Calculated properties

| Compound | Space group | Case | Method | Remark | Result |
|---|---|---|---|---|---|
| Mo2Ti3C5 | C2/m | - | optB88-vdW | - | average DOS within approximately ±0.4 eV of the Fermi level 0.393 states/eV per atom |
| RuB | P-6m2 | - | WC | - | average DOS within approximately ±0.4 eV of the Fermi level 0.304 states/eV per atom |
| osbornite (titanium(III) nitride) | - | substitutional antimony impurity at the titanium site (Sb_{Ti}), substituted fraction x = 1/27 | r²SCAN | - | average DOS within approximately ±0.4 eV of the Fermi level 0.392 states/eV per atom |
| Mo2W5Ta5 | C2/m | neutral missing tantalum atom (v_{Ta}) (next to 2 Mo, 6 Ta and 6 W), 36-atom simulation cell | rev-vdW-DF2 | - | average DOS within approximately ±0.4 eV of the Fermi level 0.650 states/eV per atom |
| MoReS3Se | Pmm2 | Ga substituting for Re (next to 4 S and 2 Se), 1 in 4 | r²SCAN | - | average DOS within approximately ±0.4 eV of the Fermi level 0.394 states/eV per atom |
| Pt2In3 | P-3m1 | - | HISS | - | average DOS within approximately ±0.4 eV of the Fermi level 0.199 states/eV per atom |
| V2GaC | P63/mmc | - | LDA | - | average DOS within approximately ±0.4 eV of the Fermi level 0.583 states/eV per atom |
| Ba3Pd7In2 | C2/m | - | HSE06 | - | average DOS within approximately ±0.4 eV of the Fermi level 0.343 states/eV per atom |
| Sc2InHf2N5 | C2/m | neutral N vacancy (next to 3 Hf and 3 In), 30-atom cell | mTASK | - | average DOS within approximately ±0.4 eV of the Fermi level 0.139 states/eV per atom |
| Pd4Fe10CrV | Cmmm | - | vdW-DF2 | doubtful | average DOS within approximately ±0.4 eV of the Fermi level 1.084 states/eV per atom; spin polarisation near the Fermi level -36.89 %; max. atomic spin moment m_s 2.190 μ_B |
| VAu6Cu | Pmmm | Zn substituting for Cu, 1 in 4 | HSE12 | - | average DOS within approximately ±0.4 eV of the Fermi level 0.283 states/eV per atom; cell spin magnetic moment 0.000 μ_B; max. atomic spin moment m_s 2.636 μ_B |
| Bi4GaCa2 | I4/mmm | neutral missing calcium atom (v_{Ca}), 28-atom simulation cell | HSE06 | - | average DOS within approximately ±0.4 eV of the Fermi level 0.396 states/eV per atom |